MnSnGe [I4mm, #107] by rSCAN → net moment 1.0 μB per atom
double perovskite Sr₂CrNbO₆, ferromagnetic (111) planes stacked antiferromagnetically by DFT-HSE06 → net moment 0.0 μB per atom
Na₂InNiF₈ [P2/m, #10] by DFT (LDA) → net moment 0.1 μB per atom
TiMoS₂Te₂ [P-6m2, #187], lattice parameters set to ZrMoS₂Te₂ values by SOGGA → net moment 0.0 μB per atom